DFT results

Task: estimate the r²SCAN result for a Zn atom (bonded to 4 O; 2.88 Å from the defect) at an O vacancy (charge +2; the missing O was bonded to 2 Ga and 1 Zn; nearest metals Ga at 2.0 Å, Ga at 2.4 Å, Zn at 2.9 Å, Ga at 3.0 Å and Zn at 3.7 Å) in amorphous gallium zinc oxide with an atomic Ga:Zn ratio of 2:1 (remark: such values missed their lab check; a learned potential made the glass; includes a lasting rearrangement of the glass).
Answer: zinc-67 quadrupolar coupling C_Q -16.6 MHz and quadrupolar asymmetry 0.64

Task: estimate the GGA-PBEsol result for Al,P co-doped antipolar orthorhombic Pbca HfO₂ with 3.12% Al and 3.12% P on the cation sites (0 GPa, Hf₃₀AlPO₆₄ quasirandom supercell, single configuration) (remark: not checked against measurements).
Answer: smallest pseudocubic lattice constant 4.987 Å, length of the middle pseudocubic axis 5.050 Å and pseudocubic long-axis length 5.212 Å

Q: What does TASK on r2SCAN+rVV10 geometries give for a shorted capacitor of polar (Pca21) Hf0.5Zr0.5O2 (001) on Ti-ended TiN(111) and under Ir(111) (8 cation planes thick, ordered alloy, rock-salt TiN and fcc Ir strained to fit the film, abrupt single-domain model, polarization counted from cubic fluorite, polarized away from the top interface) (remark: not checked against measurements; the top electrode is strained by up to 6.9%; the film became distorted at an interface)?
A: The normal component of the electric field within the film (negative if directed against the polarisation) is -10.3 MV/cm.

Q: What does r²SCAN give for the H interstitial neighboring F replacing O in alpha-SnO (space group P4/nmm, tetragonal) (charge 0, atom: Sn with 1 H at 1.93 Å and 3 O at 2.23 to 2.26 Å, 1.9 Å from the defect)?
A: The ground-state partial charge on tin from Bader analysis is 1.21 e and the change in Sn Bader charge relative to the perfect crystal is -0.11 e.

Task: estimate the r2SCAN + T-matrix and Boltzmann transport result for Cr replacing Zn in wurtzite ZnO (space group P6₃mc, hexagonal) (defect conc. 1E20/cm3, q = +2, 2 unpaired e⁻, excl. free-carrier scattering) (remark: this method missed its lab check on dopants that give free carriers; leaves out scattering by the defect's spin or reorientation; the longest shear waves are probably too slow).
Answer: average phonon-defect relaxation rate 1/τ at 0.5 THz, mass mismatch only 0.00051 ns⁻¹ and average phonon-defect relaxation rate 1/τ at 1 THz, mass mismatch only 0.0077 ns⁻¹

Task: estimate the PBEsol ΔSCF on r2SCAN+rVV10 geometries result for a C atom (in C3MnO3; bonded to O and Mn; one of 3 alike) of the adsorbed product of the step O-H* + Mn(MeCp)(CO)3 → O-Mn(CO)3* + MeCpH on low-cristobalite SiO₂ (101) facet terminated by single silanols at 4.9/nm² (adsorbed at a surface density of 0.61 × 10¹⁴ per cm²) (remark: not checked against measurements; the product may have lower forms; less sure, as electrons probably drifted into a level that the hole pulls down).
Answer: core-level C 1s binding-energy shift (relative to C bonded to O and Mn in gaseous Mn(MeCp)(CO)3) 0.12 eV

Q: What does r2SCAN with HSE06 band edges + a hydrogenic model with r2SCAN's band mass give for Er replacing Sr in cubic perovskite SrTiO₃ (remark: the host's gap is unsure; this method missed its lab check; 4f levels left out)?
A: The charge-state transition level (+1/0) referenced to the VBM is 3.33 eV and the charge-state transition level (+1/0) under the CBM is 0.00 eV.

Task: estimate the r2SCAN+rVV10 result for the band of the bend of OH bonded to two Al (the lower in wavenumber of 2 such; 2 modes per cell) at the reacting site before the step O-H* + Ru(EtCp)2 → O-Ru(EtCp)* + EtCpH on hydroxylated α-Al2O3(0001), with 15.3 bridging OH per nm² (1.4 nm² cell) (remark: such values missed their lab check in r2SCAN+rVV10; less sure, as it couples to atoms that were held).
Answer: intensity-weighted centroid of the harmonic frequencies 789 1/cm and harmonic wavenumber ν̃ of the deuterated analogue (D instead of H) 626 1/cm